Compound & Space group & Method & Volume [Å³/atom] \\
\hline
KSc$_3$Te$_5$ & C2/m, #12 & r²SCAN+rVV10 & 31.8 \\
Sc3Cu4Ge2Si2 & Immm & DFT (r2SCAN) & 15.2 \\